r2SCAN+rVV10 gives Sr2HgZn2P2O14Te2 in P2_1/c, #14 a bulk modulus B of 72 GPa. r2SCAN+rVV10 gives the point defect H_i in naldrettite (Pd2Sb) a H binding energy (one added atom) of -0.41 eV, a relaxation volume Ω_rel of an interstitial hydrogen atom of 4.9 Å^3 and a difference in total cell magnetic moment (with minus without one interstitial H atom) of 0.00 μ_B. r²SCAN gives InYO3 in R-3, #148 a ρ_calc of 6.13 g/cm3, an energy relative to competing phases of 53 meV per atom and a cohesive energy of 5.82 eV per atom. derived from HSE06, and from the study of self-trapping (r2SCAN+rVV10, with the carrier's self-interaction removed), with any spin-orbit correction predicts that Tl3CO3F in P2_1, #4 has a theoretical bandgap with any SOC correction, minus the depth of the hole polaron level of 2.12 eV.